First-principles data

Crystal & Space group & Case & Functional & Remark & Result \\
\hline
β-Si3N4(0001) surface terminated with 6.0 NH2 and 6.0 NH per nm² & - & band of the scissor of NH2 bonded to Si (3 modes per cell) at the reacting site after the step N-H* + HfBr4 → N-HfBr3* + HBr, 1.5 nm² surface cell & r²SCAN+rVV10 & such values missed their lab check in r2SCAN+rVV10; the product may have lower forms & harmonic frequency ω of the band's lowest-frequency mode 1552 cm^-1; harmonic frequency ω of the band's highest-frequency mode 1581 cm^-1 \\
hydroxylated α-cristobalite SiO2(101) (single silanols, 4.9 OH/nm²) & - & reaction O-WF5* + AcOH → O-WF4(OAc)* + HF (co-reactant's ligand exchange; following O-H* + WF6 → O-WF5* + HF; the grafted W is bonded to one O of the surface), cell area 1.63 nm² & HSE06-D3(BJ)//r²SCAN+rVV10 with a ωB97M-V cluster correction & r2SCAN+rVV10 missed its lab check on barriers; a lower path may exist & E_act (adsorbed reactants → TS) 1.19 eV; energy of the activated complex with the isolated reactants taken as zero 0.24 eV; reverse energy barrier from the product state before desorption 0.51 eV; overall kinetic barrier (largest E_later − E_earlier over all pairs of states, counting desorption) 1.19 eV \\
an O vacancy holding one H in amorphous In-W-Zn oxide (In:W:Zn = 3:1:2) & - & mean over sites & HISS & a learned potential made the glass; not checked against measurements; leaves out levels buried in the valence band, so may be too shallow & occupied defect Kohn–Sham eigenvalue relative to the CBM, charge -1 -2.06 eV \\
clean GaAs(110) surface & - & reaction InCl(g) → InCl* (adsorption of a growth species), 1.35 nm² supercell & r²SCAN+rVV10 & not checked against measurements & energy of the adsorbed system relative to the separated surface and adsorbate -1.61 eV \\
NH3(ads) → NH2(ads) + H(ads) on MeCp-covered Ru(0001) (1.9 MeCp/nm²) & - & supercell area of 1.59 nm² & RPBE//rev-vdW-DF2 & any barrier to entering the layer is left out & transition-state level on the energy profile, with the gas-phase reactant as zero 0.87 eV \\
h-BN & P63/mmc, no. 194 & B_N, net spin moment: 1 μB for charge +1, 0 μB for charge 0 & DFT (r2SCAN) & one vibration describes it poorly; such values missed their lab check & effective harmonic phonon energy of the q = +1 potential energy curve in the +1/0 configuration coordinate diagram 26 meV; Huang–Rhys factor S for relaxation in charge state 0 from the geometry of charge state +1 77; effective harmonic phonon energy of the q = 0 potential energy curve in the +1/0 configuration coordinate diagram 15 meV; emission FWHM at 0 K for electron capture in charge state +1 0.38 eV \\
Y–O bond cleavage by H3PO4 in the yttrium silicate cluster model Y(OH)2(H2O)-OSi(OH)3 in aqueous solution & - & 3 added explicit waters, c(etchant) = 1 mol/L, via initial addition of the new group to the metal & r²SCAN-D4/SMD//B3LYP-D4 & this method missed its lab check; includes the metal's uptake of water; the metal may hold too few waters; forms with a further bridge, which can be much lower, were left out & ΔGPC relative to isolated reactants (T = 25 °C) -129.4 kJ/mol \\
silyl-transfer reaction IrCl(CO)3 + SiH2Cl2 → Ir(SiHCl2)(CO)3 + HCl in the gas phase & - & - & transition-state theory with Eckart tunneling on ωB97M-V//ωB97X-D3(BJ) & not checked against measurements & log10 of the ratio of reaction rate to collision rate at 100 °C in the high-pressure limit -11.8; log10 of the ratio of reaction rate to collision rate at 200 °C in the high-pressure limit -10.5; log10 of the ratio of reaction rate to collision rate at 300 °C in the high-pressure limit -9.6; log10 of the ratio of reaction rate to collision rate at 400 °C in the high-pressure limit -9.0 \\
amorphous In-Ga-Zn oxide (In:Ga:Zn = 2:3:1) & - & In atom (bonded to 6 O at 2.08 to 2.28 Å), defect-free, quenched sample 4 & HSE06 on r²SCAN geometries & such values missed their lab check, which had only other elements; a learned potential made the glass & ¹¹⁵In quadrupolar coupling constant C_Q 222 MHz \\
substitutional F at the O site in amorphous InGaZnO4 quenched at 270 K/ps & - & O site coordinated by one Ga (1.90 Å), two Zn (1.98, 2.05 Å) and one In (2.19 Å) in the pristine host & HSE06 (relaxed in HSE06) & a learned potential made the glass; not checked against measurements; one site in one model & Fermi level, counted upwards from the conduction band minimum, at which the ion takes two electrons and parts into a neutral O vacancy and a distant ion (charge +1) 0.60 eV \\
gas-phase formation of GeCl(NH2)3 and HCl from GeCl2(NH2)2 and NH3 by protonolysis & - & - & ωB97X-D3(BJ) & - & S(products) − S(reactants) at 298 K and 1 bar -1.2 J/(mol K); ZPE contribution to the enthalpy of reaction -8.7 kJ/mol \\
4H-SiC & - & vanadium at the silicon position neighboring a vacant silicon site, 4H polytype, charge -2, spin 1/2, on the hexagonal site of Si and the quasi-cubic site of Si, about C1 symmetry, nucleus: Si with 4 C at 1.83 to 1.91 Å, 1.83 Å from the atom with the most spin, the lower in isotropic coupling's size of 2 such & DD-PBE0 on HSE06 geometries & the ground state is unsure; the isotropic part lacks core polarization & isotropic hyperfine constant a(²⁹Si) 23.8 MHz; ²⁹Si anisotropic hyperfine parameter b (with A∥ = a + 2b) 0.42 MHz \\
wurtzite AlN & P63mc, no. 186 & Ni_Al, charge +1, spin 1, about C3v symmetry, nucleus: Al with 4 N at 1.87 to 1.94 Å, 3.13 Å from the atom with the most spin, mean of 3 alike & DD-PBE0 on HSE06 geometries & may be spin-contaminated & aluminum-27 nuclear quadrupole coupling eQV_zz/h 5.50 MHz; Voronoi spin population of the atom 0.004 electrons \\
gaseous CoClBr & - & name: bromochlorocobalt & binary-encounter-Bethe (BEB) theory on G0W0 levels//ωB97X-D3(BJ) & not checked against measurements & total ionisation cross section σ_ion for 100 eV electrons 10.2 Å²; total ionisation cross section σ_ion for 200 eV electrons 8.30 Å²; total ionisation cross section σ_ion for 500 eV electrons 5.09 Å²; total ionisation cross section σ_ion for 1000 eV electrons 3.16 Å² \\
aqueous Si-C bond cleavage of SiF3-CH=CH2 by HF2⁻ (cluster model of an as-deposited or plasma-treated low-k film) & - & 3 additional explicit H₂O, etchant at 1 mol L⁻¹, associative reaction path & B3LYP-D4/C-PCM & this method missed its lab check & rise in G at 25 °C evaluated between the same two points as the ωB97M-V barrier 89.4 kJ/mol \\
gas-phase oxidative-addition pathway from CuI + H2O to CuH(OH)I & - & - & r²SCAN-D4//ωB97X-D3(BJ) & the same calculation in ωB97M-V missed its lab check on transition metals' reaction enthalpies; a species has a lower, rearranged form; a species is a high-lying triplet, not what would really form & ΔH_rxn at 298 K 159.4 kJ/mol \\
ZrN & Fm-3m & Os on Zr's site & PBEsol on r²SCAN geometries & not checked against measurements & solution energy of Os relative to bulk Os and bulk Zr 6.13 eV \\
ordered Hf0.5Zr0.5O2 & Pc, no. 7 & nearest-neighbor F_O–Ti_Hf pair, polar orthorhombic phase, Hf and Zr in alternate (001) planes, charge +2, spin 1/2, on the O site with 1 Hf and 2 Zr at a mean 2.11 Å, about C1 symmetry, nucleus: Ti with 6 O at 1.88 to 2.11 Å and 1 F at 2.44 Å, part of the defect, 2.1 Å from the atom with the most spin & DD-PBE0 on HSE06 geometries & not checked against measurements & ⁴⁷Ti quadrupolar coupling constant 46.4 MHz \\
monoclinic ZrO2 & P21/c & Ba on Zr's site, net spin 1 μB at charge +1 and 0 μB at charge 0 & DFT (r2SCAN) & the same atoms are lower as another defect; from an extrapolated curve; such barriers missed their lab check, and real ones can be far lower & classical electron trapping barrier from configuration-coordinate potential energy curves, defect charge +1 before capture 1.15 eV; Marcus barrier for conduction-band electron capture by the +1 charge state 2.23 eV \\
hexagonal TaN & P-6m2, no. 187 & bound Br–vacancy pair, with the vacancy on the Ta site,, Br adjacent to 6 N and 7 Ta & DFT (r2SCAN) & - & Br LVM energy (lowest of 3 modes, fixed host) 23 meV; second-lowest of the three local vibrational mode energies of Br (host atoms fixed) 23 meV; vibrational quantum hν of Br in a rigid host (stiffest of three modes) 30 meV \\
bixbyite In2O3 & - & nearest-neighbor Mo_In–N_O pair, energetically preferred configuration in each charge state & DD-r²SCAN & not checked against measurements & ΔV_rel (q = +1, EF = EV) -3.3 Å^3; charge-state +1 relaxation volume, Fermi level pinned to the conduction band edge 2.4 Å^3 \\
rutile (TiO2) & - & Ir_Ti, charge 0, spin 1/2, about C2h symmetry, nucleus: O with 3 Ti at 1.95 to 1.98 Å, 4.08 Å from the atom with the most spin, mean of 4 alike & PBEsol on HSE06 geometries & - & ¹⁷O isotropic hyperfine coupling constant -0.34 MHz; anisotropic ¹⁷O hyperfine coupling constant b (A∥ = a + 2b) -0.58 MHz; electric quadrupole interaction constant eQV_zz/h of O-17 1.01 MHz; Voronoi spin population of the atom 0.003 electrons \\
bare Si(100)-p(2×2) surface with asymmetric dimers & - & one impact of a neutral 50 eV Ar atom, incident at 55° from the normal, on a line that passes 0.80 Å from Si at the top and 1.31 Å from Si 1.4 Å below the top, slab at 0 K & DFT (r2SCAN) & not checked against measurements; not converged with the k-mesh; one trajectory, not a mean & energy of the relaxed post-impact slab and all outgoing species at rest, relative to the initial slab plus the isolated projectile 5.15 eV \\
clean Al(111) single-crystal surface & - & ordered monolayer of the alkyne C10H18 (R-C≡CH → RCC* + ½ H2, R = octyl), grafting density 4.84 molecules/nm², 1 per simulation cell & rev-vdW-DF2 & not checked against measurements & work function of the surface without the monolayer 4.30 eV \\
amorphous indium-gallium oxide (1:5 In:Ga) & - & O atom (bonded to 1 In and 2 Ga; 3.28 Å from the defect) at an O vacancy (charge +2; the missing O was bonded to 3 Ga; nearest metals Ga at 1.4 Å, Ga at 2.2 Å, Ga at 2.4 Å, Ga at 3.4 Å and Ga at 3.5 Å) & DFT (r2SCAN) & such values missed their lab check; a learned potential made the glass; the structure isn't a minimum in HSE06; includes a lasting rearrangement of the glass & nuclear quadrupole coupling constant C_Q of ¹⁷O 5.78 MHz; asymmetry parameter η of the electric field gradient tensor 0.46 \\
γ-InSe (R3m) with 2 % of the In atoms substituted by Zn, i.e. 3.4×10²⁰ Zn per cm³ & - & no SOC, bulk layered, periodic neutral dopants at the undoped r2SCAN+rVV10 lattice constants, 3m site beside 3 Se and 1 In, lower half of the layer in z & LAK on r²SCAN+rVV10 geometries & not checked against measurements; another form is close in energy, and other methods may prefer it & shift of the valence band maximum on doping, referenced to the host atomic cores 0.073 eV; Bloch character retained by the valence band edge 95 %; fraction of the valence band edge state on zinc 1.6 %; doping-induced conduction band edge shift (aligned at the host cores) 0.033 eV; spectral weight retained by the conduction band edge 99 %; zinc character of the conduction band edge 0.4 % \\
hexagonal HfB2 & P6/mmm, no. 191 & Be_Hf & optB86b-vdW on r²SCAN geometries & not checked against measurements; may not be converged with the cell's size & solution energy of Be relative to bulk Be and bulk Hf 4.27 eV \\
zinc-blende ZnTe & - & N_Te, defects of charge -1, ignoring scattering from mobile carriers & PBEsol (partly with r²SCAN force constants) + T-matrix and Boltzmann transport & the same calculation in r2SCAN missed its lab check on dopants that give free carriers; the defect's scattering is probably a little low & n_defect for a 10% reduction in κL at 300 K 1.9e+19 cm⁻³; n_defect for a 50% reduction in κL at 300 K 2.2e+20 cm⁻³ \\
aqueous reaction of HF with NbO(OH)2-NHNbO(OH)2 (a model cluster for the oxidised surface of niobium nitride) that breaks the Nb–N bond & - & 3 added explicit waters, c(etchant) = 1 mol/L, via initial addition of the new group to the metal & ωB97M-V/SMD//B3LYP-D4 & this method missed its lab check; the metal has fewer neighbors than in many solids, so may react far more easily than its film; the metal may hold too few waters; ωB97M-V's barriers on metals are below measured ones; forms with a further bridge, which can be much lower, were left out & in vacuo electronic energy contribution to the free energy of activation at 25 °C -8.9 kJ/mol; continuum solvation term of the activation Gibbs energy ΔG‡ at 25 °C 51.8 kJ/mol; ΔZPE‡ at 25 °C -12.1 kJ/mol; thermal enthalpy correction to ΔG‡ (excluding ZPE) at 25 °C 0.3 kJ/mol; entropic component of the activation free energy (−TΔS, 25 °C) -1.8 kJ/mol \\
fluorinated α-Al2O3(0001), θ(F) = 10.2 nm⁻² & - & reaction Al(N2H4)2* + 3 F* → Al vacancy + AlF3(N2H4)2(g) at a top Al atom (originally bonded to 3 F and 3 O), with surface reconstruction, 1.37 nm² surface cell & HSE06-D3(BJ)//r²SCAN+rVV10 & not checked against measurements; a state may be metastable; the surface has many rebuilt forms, and lower ones may exist & energy change on desorption of the etch product 5.90 eV \\
hexagonal Zr & P63/mmc, no. 194 & Ga_Zr & DFT (r2SCAN) & - & local magnetic moment on Ga 0 μ_B; relaxation volume ΔV_rel -11.0 Å^3; nearest Ga–Zr separation 3.10 Å \\
amorphous In-Ga-Zn-O (In:Ga:Zn = 10:1:1) & - & O atom (bonded to 2 In and 1 Ga; 3.66 Å from the defect) at an O vacancy holding one H (charge -1; as H on metal; the missing O was bonded to 4 In; nearest metals In at 2.0 Å, In at 2.5 Å, In at 2.5 Å, Ga at 2.7 Å and In at 3.2 Å) & DFT (r2SCAN) & such values missed their lab check; a learned potential made the glass; it may ionize in a larger cell; metals trap two of the electrons, and in HSE06 such forms are almost never as stable as charge +1; includes a lasting rearrangement of the glass & nuclear quadrupole coupling constant C_Q of ¹⁷O 4.54 MHz; asymmetry parameter η of the electric field gradient tensor 0.71 \\